DFT results

A (20-21) slab of GaNb4C3 in No. 194 was studied in r2SCAN, where its surface energy per unit area equals 2.40 J/m².